First-principles data

amorphous In-Ga-Zn oxide (In:Ga:Zn = 1:3:2), Ga atom (bonded to 4 O; 2.93 Å from the defect) at interstitial H (charge -1; as a hydroxyl; nearest metals Zn at 2.4 Å, Ga at 2.4 Å, In at 2.7 Å, Zn at 2.8 Å and Zn at 2.8 Å) / LAK on r2SCAN geometries (remark: such values missed their lab check; a learned potential made the glass; metals trap two of the electrons, and in HSE06 such forms are almost never as stable as charge +1; the sign means little, as η is near 1) / ⁷¹Ga quadrupole coupling C_Q (eQV_zz/h) -15.3 MHz
Si, N_i-Bi_Si associate, charge +1, spin 1/2, about Cs symmetry, nucleus: Bi with 4 Si at 2.64 to 2.77 Å, part of the defect, 3.38 Å from the atom with the most spin / DD-PBE0 on HSE06 geometries (remark: sensitive to the k-mesh) / Voronoi spin population of the atom 0.062 electrons
Ta substituting for Ir at the Σ3 (111)[1-10] symmetric tilt grain boundary in CsCl-type IrAl, one solute atom per 0.62 nm² / r2SCAN meta-GGA (remark: not checked against measurements; the fracture surfaces are metastable) / solute-induced change in the work of separation per solute atom in the Rice-Wang model, lowest-energy site on either fracture surface (negative = embrittling) -1.57 eV / W_sep(segregated) − W_sep(clean), solute at the lowest-energy site on either fracture surface -0.41 J/m² / surface segregation energy from a substitutional site in bulk IrAl, solute at its most stable site on either fracture surface (negative if bound) -2.89 eV
bare monoclinic HfO2(-111), ordered monolayer of the carboxylic acid C12H25NO2 (R-COOH → RCOO* + H*, R = 11-aminoundecyl, H* on a surface anion), 4.58 molecules per nm², 2 per cell / BEEF-vdW on rev-vdW-DF2 geometries (remark: not checked against measurements) / SAM formation energy per molecule vs the unfunctionalized surface and gas-phase precursor (negative if exothermic) -2.27 eV
solid Fe(C6H8P)(C5H5) (C6H8P has SMILES PCc1cc[cH-]c1), molecular solid crystallizing in P21/c, primitive cell containing 4 formula units / rev-vdW-DF2 (remark: this method missed its lab check on differences between like compounds; melting and decomposition are ignored; this method overstates metal-organics' vapor pressures, on average over tenfold; this functional's sublimation energies depend on the pseudopotentials) / log10 vapour pressure (Pa) at 25 °C -0.6 / log10 vapour pressure (Pa) at 75 °C 1.7 / log10 vapour pressure (Pa) at 125 °C 3.5 / sublimation point at 1 Torr 358 K
an extra Ru atom in amorphous SrTiO3, charge +3, Fermi level at mid-gap, mean over cells' lowest sites / PBEsol on r2SCAN geometries (remark: not checked against measurements; a learned potential made the glass; this method may prefer other sites) / solution energy relative to bulk Ru 2.40 eV / solution energy relative to a free Ru atom -5.36 eV
ZrHfO4 [P-1], point defect Sc_Zr, ordered phase of the alloy / HSE06 hybrid DFT (remark: less sure for a partly filled d or f shell; the host's gap may be too narrow; not checked against measurements) / (+/2+) double donor level above the valence band 0.39 eV / (+/2+) double donor level below the conduction band 5.06 eV / (-/+) transition level above the valence band 0.98 eV / (-/+) transition level below the conduction band 4.47 eV
product-side complex on the gas-phase silylation pathway from HfI4 + SiH2Cl2 to Hf(SiHCl2)I3 + HI, spin singlet / ωB97X-D3(BJ) / Hf–I distance (bond broken in the reaction) 3.02 Å / Hf-I Mayer bond order (bond broken by the reaction) 0.44 / H–Si distance (bond broken in the reaction) 4.83 Å / H-Si Mayer bond order (bond broken by the reaction) 0.00 / r_Hf–Si (bond formed during the reaction) 2.65 Å / Mayer bond order for the hafnium–silicon bond established in the course of the reaction 0.78
amorphous In2O3, O atom (bonded to 3 In; 3.18 Å from the defect) at an O vacancy (charge 0; the missing O was bonded to 4 In; nearest metals In at 1.8 Å, In at 1.9 Å, In at 2.2 Å, In at 2.9 Å and In at 3.5 Å) / r2SCAN meta-GGA (remark: not checked against measurements; a learned potential made the glass; it may ionize in a larger cell; with the core hole its sign may differ) / initial-state O 1s core-level binding energy shift relative to the O average in the defect-free film -0.23 eV / ΔEB(O 1s, initial state) with respect to the same site in the defect-free cell 0.01 eV
net reaction ZrBr4(g) + 2SiHCl3(g) + 4H2(g) = ZrSi2(s) + 4HBr(g) + 6HCl(g) / rev-vdW-DF2 (remark: this method missed its lab check, putting depositions too far uphill) / electronic contribution to the reaction energy 7.94 eV / free energy of reaction, ΔGr, at 200 °C and a partial pressure of 1 bar for each gas 5.90 eV / free energy of reaction, ΔGr, at 300 °C and a partial pressure of 1 bar for each gas 5.49 eV / free energy of reaction, ΔGr, at 400 °C and a partial pressure of 1 bar for each gas 5.09 eV
amorphous silicon oxycarbide with 9% C and no H (modelled as Si42C10O64), reaction Si-C + H2S → Si-SH + H-C of one molecule with one Si-C bond, at one 2.05 Å bond picked for a low transition state, with the attacked Si bonded to 2 O and 2 C, and the leaving C to 4 Si at angles of 100°, 101° and 113° to the bond / r2SCAN on r2SCAN+rVV10 geometries (remark: not checked against measurements; the glass is a bond-switching model) / initial-state energy (molecule next to the bond) referenced to the free gas and the bare glass -0.16 eV
CH2CHCH on the Al/Rh-terminated (110) surface of RhAl at an initial AlCl coverage of 5.9 nm⁻², slab cell with a surface area of 1.01 nm² / optB88-vdW//rev-vdW-DF2 (remark: the same calculation in rev-vdW-DF2 missed its lab check on clean surfaces; an adsorbed state may be short-lived) / formation energy with CH4(g) and H2(g) as reference states 4.38 eV / change in E_ads with respect to the pristine surface (positive = less strongly bound) 1.11 eV
H transfer from adsorbed CH3NH2 to the Mo/Si-terminated tetragonal MoSi2(110) surface to give CH2NH2* and H* / optB88-vdW//rev-vdW-DF2 (remark: the same calculation in rev-vdW-DF2 missed its lab check) / energy barrier for the surface reaction from the adsorbed initial state 1.54 eV / apparent activation energy relative to the gas-phase reactant 0.17 eV
a Si vacancy near the interface of SiO2 on Si0.5Ge0.5(001) strained to Si, 0.9 Å into the Si0.5Ge0.5 from interface 1, at a site bonded to 1 Ge + 2 O + 1 Si / HSE06 hybrid DFT (remark: one site in one model; the defect moves or rebonds away from this site; this method missed its lab check) / isotropic Si-29 hyperfine coupling constant of the atom with the largest spin density, charge state -1 -408.3 MHz
surface reaction CH3CH(CH3)OH_ads → CH3CH(CH3)O_ads + H_ads on single-crystal Co(0001) / rev-vdW-DF2 (remark: not checked against measurements) / energy of reaction with all species adsorbed separately -0.89 eV
interstitial B at the metastable form of the coincidence interface of RuAl(110) with O-terminated α-quartz SiO2(0001), one solute atom per 1.26 nm², matched at 10:6 surface cells, rotated by 0°, SiO2 strained by 1.1% and -1% / RPBE (remark: the same calculation in r2SCAN missed its lab check; an idealized interface, with no sites tried inside the SiO2; the partner has distorted; the clean interface may be only metastable; it's nearly two separate defects in one place; may depend strongly on the coverage; the host has moments that may be an artifact; the interface was relaxed in a higher electronic state; the conductor would break within itself first; the fracture surfaces are metastable; the bare oxygen-rich face may have a lower form) / Rice-Wang embrittlement energy per solute atom, signed negative for embrittlers and positive for cohesion enhancers, solute ending up on the RuAl fracture surface -0.04 eV
α-cristobalite SiO2(101) with 4.9 single silanols per nm², band of the Hf-O stretch of OH bonded to Hf (the higher in wavenumber of 2 such; one mode per cell) at the reacting site before the step Hf-O-H* + SiMe3(NMe2) → Hf-O-SiMe3* + HNMe2 (earlier: HfCl4 binds at O-H and loses Cl as HCl, then H2O replaces the grafted group's Cl with OH, releasing HCl (three times)), 1.6 nm² cell / DFT (PBEsol) (remark: not checked against measurements; less sure, as it couples to atoms that were held; rough, from few k-points) / in-plane IR intensity per cell (x + y) 210 km/mol
reaction Ni(dmap)* → Ni* + dmap* on Ni(111), dmap: 1-dimethylamino-2-propoxide / harmonic transition-state theory on rev-vdW-DF2 (remark: this method missed its lab check on barriers; no saddle, as the path falls straight to the products) / log10 of the forward rate constant in s⁻¹ at 200 °C 6.1 / log10 of the forward rate constant in s⁻¹ at 300 °C 7.0 / log10 of the forward rate constant in s⁻¹ at 400 °C 7.7 / 300 °C reverse rate constant per site at unit coverages, log10(k/s⁻¹) 10.3
S substituting for Al at the Σ5 (310)[001] symmetric tilt grain boundary in θ-CuAl2, with 1.1 solute atoms per square nanometre / DFT (PBEsol) (remark: not checked against measurements; may include another fault beside the boundary) / minimum E_seg with respect to an equivalent bulk CuAl2 site (negative if bound) -1.05 eV
RuF4* → RuF3* + F* on C-precovered, Al-terminated RuAl(100) (7.4 C/nm²), slab cell with a surface area of 1.07 nm² / rev-vdW-DF2 (remark: this method missed its lab check on clean surfaces' barriers; the surface itself rearranges; the layer rearranges into a lower form than its reference; the layer has a lower arrangement that the search missed; counts from the reactant's rearranged layer; the search may have missed a lower arrangement of the layer; further bonds break past the saddle) / energy barrier for the surface reaction from the adsorbed initial state 0.35 eV
reaction AlH3(N(CH3)3)* → AlH2(N(CH3)3)* + H* on Al-terminated γ-TiAl(110) precovered with 7.3 Br per nm², slab cell with a surface area of 1.37 nm² / optB88-vdW//rev-vdW-DF2 (remark: the same calculation in rev-vdW-DF2 missed its lab check on clean surfaces' barriers; the surface itself rearranges; the layer rearranges into a lower form than its reference; an adsorbed state may be short-lived; it may split as it lands; the layer has a lower arrangement that the search missed; counts from the reactant's rearranged layer; the top may be too high, as its layer is in a higher form than the reactant's; may include a further rebuilding of the surface) / energy barrier for the surface reaction from the adsorbed initial state 0.35 eV
amorphous In-Ga-Zn oxide (In:Ga:Zn = 1:2:1), In atom (bonded to 6 O; 3.66 Å from the defect) at interstitial H (charge +1; as a hydroxyl; nearest metals Ga at 2.3 Å, In at 2.6 Å, Ga at 2.8 Å, Ga at 2.8 Å and Ga at 2.9 Å) / r2SCAN meta-GGA (remark: such values missed their lab check, which had only other elements; a learned potential made the glass) / ¹¹⁵In NMR quadrupolar coupling parameter C_Q 126 MHz / electric field gradient asymmetry parameter 0.28
monoclinic ZrO2, H_i-Y_Zr associate, charge -1, spin 1/2, about C1 symmetry, nucleus: O with 4 Zr at 2.15 to 2.29 Å, 2.15 Å from the atom with the most spin / HSE06 hybrid DFT (remark: this charge is never the stable one) / ¹⁷O Fermi contact term 0.89 MHz / electron–nuclear dipolar coupling constant T for ¹⁷O (A∥ = A_iso + 2T) -6.51 MHz / eQV_zz/h at the ¹⁷O nucleus -0.34 MHz / asymmetry parameter η 0.73 / Voronoi spin population of the atom 0.075 electrons / p-projected spin magnetization within the atom's PAW sphere 0.016 electrons
ZrSiO4 [I4_1/amd], point defect Na_Zr / HSE06 hybrid DFT (remark: the host's gap may be too narrow) / (-/+) transition level above the valence band 1.01 eV / (-/+) transition level below the conduction band 5.45 eV / (3-/-) transition level above the valence band 1.54 eV / (3-/-) transition level below the conduction band 4.91 eV
amorphous In-Zn-O with In:Zn = 1:2, Zn atom (bonded to 4 O; 3.86 Å from the defect) at interstitial H (charge -1; as H on metal; nearest metals Zn at 1.6 Å, In at 1.8 Å, Zn at 2.3 Å, Zn at 3.3 Å and In at 3.4 Å) / r2SCAN meta-GGA (remark: not checked against measurements; a learned potential made the glass; usually not the lowest form at this charge; without the cell's charged background, about 0.2 eV higher per unit of positive charge; with the core hole its sign may differ) / initial-state Zn 1s core-level binding energy shift relative to the Zn average in the defect-free film -0.09 eV / ΔEB(Zn 1s, initial state) with respect to the same site in the defect-free cell -0.19 eV
CaF2 [Fm-3m], V_Ca-La_Ca associate, charge -1, atom: Ca with 8 F at 2.25 to 2.41 Å, 3.8 Å from the defect / HSE06 ΔSCF on r2SCAN geometries (remark: such values missed their lab check, which had only other elements) / Ca 2p core-level shift (CLS) referenced to the ideal bulk crystal -0.69 eV
amorphous In-Zn-O with In:Zn = 1:1, Zn atom (neighbours O at 2.00, 2.02, 2.04 and 2.08 Å; nearest metal Zn at 2.76 Å), defect-free quenched configuration #6 / LAK ΔSCF on r2SCAN geometries (remark: not checked against measurements; a learned potential made the glass) / Zn 2p core-level shift (CLS) from the mean Zn binding energy in the pristine film 0.43 eV
amorphous Hf2Si2O5N2, one H2O molecule, at one cell's bottleneck, in a ring of 3 Hf, 2 Si, 1 N and 4 O atoms, centred 1.84 Å from the nearest atom of the undisturbed glass, closest contact H to O 1.45 Å / r2SCAN+rVV10 (remark: not checked against measurements; a learned potential made the glass; for the intact gas, which may also react with the glass) / permeation barrier (highest point on the lowest-barrier path through the glass, relative to the free gas) 1.39 eV / energy barrier for diffusion along the easiest path through the glass (highest point minus lowest-energy site) 2.74 eV / zero-point energy (ZPE) correction to the energy barrier for permeation 0.15 eV
gaseous GaMe2(GeH3), name: (germyl)dimethylgallium / binary-encounter-Bethe (BEB) theory on G0W0 levels//ωB97X-D3(BJ) (remark: not checked against measurements) / electron-impact ionization rate constant (Maxwellian EEDF, Te = 2 eV) 4.8e-16 m³/s / electron-impact ionization rate constant (Maxwellian EEDF, Te = 3 eV) 3.7e-15 m³/s / electron-impact ionization rate constant (Maxwellian EEDF, Te = 5 eV) 2.3e-14 m³/s / electron-impact ionization rate constant (Maxwellian EEDF, Te = 10 eV) 1.1e-13 m³/s
an extra Cl atom in amorphous Ru80P20, in one cell, at the highest saddle of the easiest endless path, with nearby atoms Ru 2.18, Ru 2.22, Ru 2.23, Ru 2.28, Ru 2.54, Ru 2.71 Å away / r2SCAN meta-GGA (remark: a learned potential made the glass) / AIM charge of Cl -0.55 e / Cl partial volume (approx.) 20.4 Å^3 / largest displacement of any host atom (here Ru) 0.82 Å
Ga vacancy near the interface of Si3N4 on the polar faces of Al0.25Ga0.75N, 5.8 Å into the Al0.25Ga0.75N from interface 1, the metal face, (0001), of Al0.25Ga0.75N against Si3N4, site bonded to 4 N / r2SCAN meta-GGA (remark: one site in one model; a metastable level in HSE06; the defect moves or rebonds away from this site; the same calculation in HSE06 missed its lab check) / thermodynamic charge-state transition energy (+3/+2) from the valence band top of Al0.25Ga0.75N 0.52 eV / thermodynamic charge-state transition energy (+2/+1) from the valence band top of Al0.25Ga0.75N 0.37 eV / thermodynamic charge-state transition energy (+1/0) from the valence band top of Al0.25Ga0.75N 0.01 eV
a-InGaZnO (In:Ga:Zn = 3:1:1), In atom (with a share of the trapped electrons; neighbours O at 2.14, 2.15, 2.18 and 2.32 Å; nearest metal Ga at 2.59 Å; 2.27 Å from the defect) at an O vacancy holding one H (charge -1; as H on metal; the missing O was bonded to 2 In, 1 Ga and 1 Zn; nearest metals Zn at 2.0 Å, Ga at 2.1 Å, In at 2.3 Å, In at 2.5 Å and In at 3.2 Å) / HSE06 ΔSCF on r2SCAN geometries (remark: not checked against measurements; a learned potential made the glass; it may ionize in a larger cell; metals trap two of the electrons, and in HSE06 such forms are almost never as stable as charge +1; without the cell's charged background, about 0.2 eV higher per unit of positive charge) / In 3d core-level shift (CLS) from the mean In binding energy in the pristine film -0.66 eV